Calculated properties

formula & symmetry & case & theory & remark & result \\
\hline
monoclinic Sc$_{2}$InAl$_{2}$N$_{5}$ & C2/m, monoclinic & - & DFT (PBEsol) & - & m$_{e}$* 0.56 mₑ \\
tetragonal WReO$_{6}$ & P4/mmm, tetragonal & - & MACE-MPA-0 (machine-learned potential) & without LO-TO splitting & highest optical phonon frequency at Γ 930 1/cm \\
hexagonal Hf$_{2}$Zr$_{3}$Ga & P$\bar{6}$m2, hexagonal & - & PET-OMat-S (machine-learned potential) & - & bulk modulus B$_{0}$ 95 GPa \\
B1 zirconium(III) nitride & - & +1% biaxial strain in the (001) plane & RPBE & - & mean density of states in a window of roughly ±0.2 eV centred on E$_{F}$ 0.351 states/eV per atom; mean Fermi speed 9.695 10⁵ m/s; E$_{strain}$ 4.180 meV atom⁻¹; half-trace of the in-plane stress tensor (compression negative) 5.332 GPa \\